Calculated properties

ZrHfSe4 (R-3m); DFT-LDA; DOS within ~0.2 eV of E_F 0.358 states/eV per atom
TaNb2CN2 (C2), +3.6% biaxial strain in the (100) plane; DFT-LDA; volume per atom 11.2 A^3/atom